Simulation summary

At the HSE06 level, Zn6Sb3AsO12 (Pc) shows a m_e* of 2.26 m0. According to PBEsol, Cu2ZnSiSe4 (P1) (remark: doubtful: the gap is so narrow that the bands may be inverted) has a m_e* of 0.07 m0. According to r²SCAN, Ti3Pt2NiGe3 (P3m1) has a m_e* of 1.97 m0. At the rMS-RPBEl level, Li2CdSiTe4 (I-42m) shows a m_e* of 0.18 m0. At the LDA level, Rb2AuCuTe2 (C2/m) shows a m_e* of 0.37 m0. At the r²SCAN level, CdAl4Sb2As2Se (Pm) shows a m_e* of 0.16 m0. At the LDA level, AlInGa4Te3S3 (Cm) shows a m_e* of 0.33 m0. At the r²SCAN level, double perovskite Ca2AlNbO6 shows a m_e* of 1.47 m0. According to r²SCAN, NaAlSe2 (C2/m) has a m_e* of 0.30 m0. According to r2SCAN+rVV10, Cd3SnAt8 (Pm) has a m_e* of 0.24 m0. According to HISS+SOC, Mg2TaN3 (C2/m) has a m_e* of 0.40 m0. According to HLE16, fluorite calcium fluoride has a m_e* of 3.29 m0.